Simulation summary

Compound  Space group  System  Theory  Remark  Result
monoclinic Mo3S4Se6W2  Cm  2D form, N = 2 layers  PET-OMat-S+D3(BJ) (machine-learned potential)  -  cleavage energy 0.6 J/m²
Sn3Si5C2Ge6  P1  -  HSE  -  calculated widest gap near the Fermi level 0.285 eV; calculated gap between filled and empty levels 0.285 eV
triclinic CaGa11Pd  P-1  -  GGA-PBEsol  -  density of states within about 0.4 eV of the Fermi level 0.357 states/eV per atom
trigonal C2SiTi2W  P3m1  Zr-on-Ti substitution (Zr(Ti)) (site 3 of 4), substitution level 1/16  GGA-PBEsol  doubtful: the cells may differ in a second way, such as a distortion that only some of them made, so their differences needn't come from the stated change  density of states within about 0.4 eV of the Fermi level 0.379 states/eV per atom
orthorhombic Rh5V  Cmmm  -  SevenNet-l3i5 (machine-learned potential)  -  lowest optical phonon at the zone centre (negative if imaginary) 82.85 cm⁻¹
cubic Al2CuNi  Fm-3m  (110)-oriented surface, t_film = 10.3 Å  r²SCAN  -  density of states within about 0.2 eV of the Fermi level 0.360 states/eV per atom
monoclinic O13Rb2Ti6  C2/m  neutral Ti vacancy (V(Ti)) (site 2 of 3), 42-atom supercell  RS-DDH  doubtful  calculated widest gap near the Fermi level 2.010 eV
monoclinic Fe2IrRh6  C2/m  (100)-oriented surface, t_film = 12.4 Å  HSE  -  density of states within about 0.2 eV of the Fermi level 0.696 states/eV per atom; spin polarisation near the Fermi level -8.15 %; largest spin moment on one atom 3.618 μB